La2Pt2Ge (space group Immm) by DFT (r2SCAN) -> ηQ(La) 0.26, EFG Vzz (Pt) 45.3 ×10²¹ V/m², ηQ(Pt) 0.17
tetragonal IrNiBiO6 (space group P42nm, tetragonal) by r²SCAN+U -> ηQ(Ni) 0.32
Fr2Au2Tl (space group C2/c) by DFT (r2SCAN) -> ηQ(Tl) 0.88
orthorhombic Pt3VTa2 (space group Pmma, orthorhombic) by DFT (r2SCAN) -> ηQ(Ta) 0.15
triclinic PtNi3Fe (space group P-1, triclinic) by DFT (r2SCAN) -> ηQ(Fe) 0.63, EFG Vzz (Pt) -2.55 ×10²¹ V/m², ηQ(Pt) 1
tetragonal PtRh2MgB (space group P4/mmm, tetragonal) by DFT (r2SCAN) -> ηQ(Rh) 0.57
Sr8RhPdAu2 (space group P2/m) by DFT (r2SCAN) -> ηQ(Rh) 0.22
monoclinic SnAlPt2Sr (space group P21/m, monoclinic) by DFT (r2SCAN) -> ηQ(Sn) 0.28
PdAu4In (space group C2/m) by DFT (r2SCAN) -> ηQ(Pd) 0.04
orthorhombic Pt4PdW (space group Pmmm, orthorhombic) by DFT (r2SCAN) -> ηQ(W) 0.57, EFG Vzz (Pd) -0.38 ×10²¹ V/m², magnitude of CQ(Pd) 6.07 MHz, highest ν_NQR(Pd) 1.65 MHz
monoclinic Al11PtLa (space group C2/m, monoclinic) by DFT (r2SCAN) -> ηQ(La) 0.46, EFG Vzz (Pt) 2.50 ×10²¹ V/m², ηQ(Pt) 0.92
tetragonal AuFe2MnN (space group P4/mmm, tetragonal) by DFT (r2SCAN) -> ηQ(Fe) 0.64
Sr2NiPtIn4 (space group Amm2) by DFT (r2SCAN) -> ηQ(Ni) 0.11, EFG Vzz (Pt) 17.2 ×10²¹ V/m², ηQ(Pt) 0.25
tetragonal PdIrNb2 (space group P4/mmm, tetragonal) by DFT (r2SCAN) -> ηQ(Nb) 0.29, EFG Vzz (Ir) -4.62 ×10²¹ V/m², ηQ(Ir) 0.00
TaPt3Cu (space group C2/c) by DFT (r2SCAN) -> ηQ(Ta) 0.69
VMnRuIr (space group F-43m), 193Ir Mössbauer spectrum by DFT (r2SCAN) -> ηQ(Ir) 0.00